Simulation summary

Within dielectric-dependent r2SCAN hybrid on r2SCAN geometries, Ti substituting for Si at the C core of a 30° Shockley partial in SiC (silicon carbide) in F4̄3m (Burgers vector 1/6⟨112⟩, line along ⟨110⟩, glide plane (111), core structure: glide set, with its core atoms paired along the line, one defect per 12.3 Å of line) (remark: the same calculation in r2SCAN missed its lab check in Si) is found to have a binding energy to the dislocation in charge state 0 (positive = attractive) of 0.77 eV. In-site Cu in the core of the 90° In-core Shockley partial in InP (indium phosphide) in F4̄3m (Burgers vector 1/6⟨112⟩, line along ⟨110⟩, glide plane (111), core structure: glide set, with the double-period reconstruction, one defect per 16.7 Å of line) was studied in r²SCAN (remark: this method missed its lab check in Si), where its Eb to the dislocation, attraction positive, EF − E_VBM = 64% of Eg, q = 0 at the core and -2 in the bulk equals 1.11 eV, its binding energy to the dislocation in charge state +1 (positive = attractive) equals 2.26 eV and its binding energy to the dislocation in charge state 0 (positive = attractive) equals 1.72 eV. Within r²SCAN, Ge on Ga's site at the Ga core of the Lomer edge dislocation in GaAs in F-43m (Burgers vector 1/2⟨110⟩, line along ⟨110⟩, glide plane (001), core structure: 5/7 ring, one defect per 16.0 Å of line) (remark: this method missed its lab check in Si; the clean dislocation would itself be charged; includes the potential of a charged line, which depends on the cell; the crystal between the cell's cores is strongly sheared) is found to have a binding energy to the dislocation in charge state +1 (positive = attractive) of 1.01 eV.